Simulation summary

Within Boltzmann equation in r2SCAN, KYSb4O12 (P-31m) (temperature: 300) is found to have a mean lattice thermal conductivity at 300 K by the Boltzmann equation in r2SCAN of 6.17 W/(m K), a lattice thermal conductivity in r2SCAN at 300 K in the worst direction of 1.01 W/(m K), a ratio of the lattice thermal conductivity in r2SCAN at 300 K in the best direction to that in the worst of 8.7, a mean width of the phonons, as a share of their frequency, in r2SCAN at 300 K of 1.1 % and a share of the lattice thermal conductivity that is tunnelling between modes at 300 K by the Boltzmann equation in r2SCAN of 4 %.
Within r2SCAN+rVV10, ordered Na₀.₅Li₀.₅Te (Pmma) is found to have a formation energy of -0.8 eV per atom.
Within DFT (r2SCAN), theta-alumina is found to have an electronic permittivity of 2.97, a lowest optical vibration at Γ of 198 cm⁻¹ and a highest vibration at Γ, with the longitudinal shift of 961 cm⁻¹. As measured, Al2O3 (phase not stated) has an electronic permittivity of 3.13 (square of refractive index).
barium tellurite (Pnma) was studied in DFT (r2SCAN), where its lowest optical vibration equals -51 cm⁻¹.
YInTe₃ (P3̄m1) was studied in optB86b-vdW, where its magnetic moment equals 0.0 μB per atom.
Within r2SCAN+rVV10, Cs₂InBiH₂ (Imm2) is found to have a magnetic moment of 0.0 μB per atom.
Within DFT (r2SCAN), Na₄IrGe (P4/nmm) is found to have a density of 3.44 g/cm³, an energy above competing phases of 19 meV/atom and a states at Fermi level of 0.34 per eV per atom.
PtGeP (P2₁3) was studied in DFT (r2SCAN), where its volume equals 17 Å³ per atom.
Within a calculation of effective masses (r2SCAN on HSE06+D3's structure, without spin-orbit coupling), Hf5Se2S13 (P21/m) is found to have a mean hole mass of 0.89 mₑ, a density-of-states mass of the electrons of 2.48 mₑ, an electron mass in the lightest direction of 0.07 mₑ, an electrons' distance to the next band at their edge of 0.00 eV, a density-of-states mass of the holes of 1.81 mₑ and a hole mass in the lightest direction of 0.42 mₑ.
Within DFT (r2SCAN), GaNbO3 (R-3) is found to have a volume of 17 Å³ per atom.
Cr₂TiSe₄ (C2/m) was studied in DFT (r2SCAN), where its magnetic moment equals 1.1 μB per atom.
Within DFT (r2SCAN), MgIrIn₂ (Fm3̄m) is found to have a density of 10.22 g/cm³, a cohesive energy of 3.55 eV/atom and a states at Fermi level of 0.32 per eV per atom.